compound; symmetry; case; method; remark; substitution energy [eV]
Ag₃SnSe₃ (silver tin selenide); R3̄; Sn-site Ge, site fraction 1/4; HSE; doubtful: the cells may differ in a second way, such as a distortion that only some of them made, so their differences needn't come from the stated change; 0.24
pyrite-type N₂Si; -; Si-site Sn, site fraction 1/16; SevenNet-l3i5 (machine-learned potential); -; 4.25
Cu₂HgS₄Si; Pmn2₁; Hg-site Te, site fraction 1/4; SevenNet-0 (machine-learned potential); -; 1.12
Ca₂Cr₂O₅ (calcium chromium oxide); Cm; Cr-site Mg (4-fold site), site fraction 1/8; HSE; not the ground state; -1.56